Calculated properties

1. amorphous Si2N2O, reaction Si-O + HBr → Si-Br + H-O of one molecule with one Si-O bond, at one 1.6 Å bond picked as typical, with the attacked Si bonded to 3 O and 1 N, and the leaving O to 2 Si at an angle of 145° to the bond: r²SCAN on r²SCAN+rVV10 geometries (remark: the same calculation in r2SCAN+rVV10 missed its lab check on reaction energies; a learned potential made the glass; other bonds change too; the attacked bond doesn't fully break) energy change on reaction, starting from the free gas and the gas-free glass (negative when favoured) 2.78 eV
2. reaction Ru(CH2CHCHCH2)(PhEt)* → Ru(CH2CHCHCH2)* + PhEt* on Ru(10-11), PhEt: ethylbenzene: RPBE//rev-vdW-DF2 (remark: this method puts whole depositions too far uphill) Δ_rE for separately adsorbed species -0.36 eV
3. reaction Ir(CH3C(O)CHC(CH2)O)(acac)2* → Ir(acac)2* + CH3C(O)CHC(CH2)O* on Al/Ir-terminated IrAl(110), acac: acetylacetonate: r²SCAN+rVV10//rev-vdW-DF2 (remark: this method puts whole depositions too far uphill) Δ_rE for separately adsorbed species -1.00 eV
4. reaction Rh(EtCp)(cod)* → Rh(cyclo[CH2CH2CHCHCH2CHCHCH])(EtCp)* + H* on Rh(111), cod: 1,5-cyclooctadiene: RPBE//rev-vdW-DF2 (remark: this method puts whole depositions too far uphill) Δ_rE for separately adsorbed species -0.25 eV